crystal, symmetry, system, method, average nearest-neighbour interatomic distance [Å], average of the 6 shortest interatomic distances from the Ti site [Å]
TiMoS2Se2, P3m1, in the unit cell of WMoS2Se2, PBE+D3(BJ), 2.436, 2.457